DFT results

| crystal | symmetry | case | functional | remark | isotropic ⁹¹Zr hyperfine coupling a [MHz] |
|---|---|---|---|---|---|
| monoclinic zirconium oxide | P2_1/c | Si_Zr–Ta_Zr center, charge 0, spin 1/2, about C1 symmetry, nucleus: Zr with 7 O at 2.04 to 2.28 Å, 3.47 Å from the atom with the most spin | DD-PBE0 on HSE06 geometries | hardly checked against measurements for such a metal; this charge is never the stable one; the isotropic part is numerically unsure by about 3 MHz; the isotropic part lacks core polarization | -7.66 |
| HfZrO4 | Pc | Ga on Hf's site next to Ta on Hf's site, polar orthorhombic phase, Hf and Zr in alternate (001) planes, charge -1, spin 1/2, about C1 symmetry, nucleus: Zr with 7 O at 2.03 to 2.29 Å, 3.44 Å from the atom with the most spin | hybrid DFT (HSE06) | hardly checked against measurements for such a metal; the isotropic part is numerically unsure by about 3 MHz; the isotropic part lacks core polarization | -8.02 |